Within PBEsol, a (100) thin film of Ni4Pd4Rh (~8 Å thick, indexed on the ordered crystal's axes) is found to have an E_vac − EF of 4.76 eV. Within r2SCAN, the (100) surface of nickel bismuthide (Cmcm) (film thickness 7.4 Å) is found to have an E_vac − EF of 4.22 eV. The (110) surface of AuIr2Zn3 (P4/mmm) (film thickness 6.5 Å) was studied in r2SCAN, where its E_vac − EF equals 4.97 eV. The (11-20) surface of MoN4TaW2 (P-6m2) (film thickness 4.3 Å) was studied in PBEsol, where its E_vac − EF equals 4.13 eV. The (11-20) surface of Al2GaNi4Y (R-3m) (film thickness 10.0 Å) was studied in HSE06, where its E_vac − EF equals 4.35 eV. The (110) surface of Ir3Ru2Zn (P4/mmm) (film thickness 7.6 Å) was studied in PBEsol, where its E_vac − EF equals 5.22 eV. Within PBEsol, a (0001) thin film of CuPt2 (thickness ≈ 13 Å) is found to have an E_vac − EF of 5.77 eV. Within GAM, the (010) surface of Al2As4Ba2Sr (C2/m) (film thickness 8.3 Å) is found to have an E_vac − EF of 3.24 eV. Within HSE12s, the (001) surface of CrN5Nb4 (I4/m) (film thickness 4.3 Å) (remark: doubtful: this k-mesh is coarse for a metal) is found to have an E_vac − EF of 2.76 eV. The (100) surface of YMn2Si2 (I4/mmm) (7.7 Å film) was studied in vdW-DF-C09, where its E_vac − EF equals 3.99 eV. A (100) thin film of InPt4 (approximately 9 Å thick, {310} in cubic notation, with nickel replacing the outermost platinum) was studied in r2SCAN (remark: doubtful), where its E_vac − EF equals 4.59 eV. Within r2SCAN+SOC, the (100) surface of Ge2HfSc2 (P4/mbm) (film thickness 14.2 Å) is found to have an E_vac − EF of 3.58 eV. The (110) surface of GaSbSr (Pnma) (film thickness 8.3 Å) was studied in r2SCAN, where its E_vac − EF equals 3.39 eV. Within PBEsol, the (10-10) surface of PtCu2 (P-3m1) (11.6 Å film) is found to have an E_vac − EF of 5.08 eV. The (101) surface of PtRh4Ti5 (P4/mmm) (film thickness 8.6 Å) was studied in r2SCAN+SOC, where its E_vac − EF equals 3.82 eV. Within r2SCAN, the (11-20) surface of BiInSn (P3m1) (film thickness 3.4 Å) is found to have an E_vac − EF of 4.15 eV. Within PBEsol+SOC, a (10-10) thin film of ordered Ba0.5Sr0.5 (ca. 11 Å thick, outermost barium exchanged for calcium) is found to have an E_vac − EF of 2.62 eV. The (11-20) surface of Y3Sb2S (P-3m1) (12.5 Å film) was studied in HSE12s, where its E_vac − EF equals 3.51 eV. Within r2SCAN+SOC, the (11-20) surface of Mg8LaSb6 (R-3) (8.1 Å film) is found to have an E_vac − EF of 4.07 eV. The (0001) surface of Co3Fe4 (R-3m) (film thickness 11.3 Å) was studied in r2SCAN+rVV10, where its E_vac − EF equals 4.05 eV. Within mBEEF, the (010) surface of Al2MoTi (Imm2) (film thickness 6.3 Å) is found to have an E_vac − EF of 4.42 eV. The (110) surface of In3Mg8 (C2/m) (film thickness 8.1 Å) was studied in PBEsol, where its E_vac − EF equals 3.46 eV. Within PBEsol, the (10-10) surface of Hf6VAs2 (P-62m) (19.1 Å film) is found to have an E_vac − EF of 3.75 eV. Within BEEF-vdW, the (11-20) surface of CoCuNi2 (R-3m) (film thickness 3.7 Å) is found to have an E_vac − EF of 4.58 eV.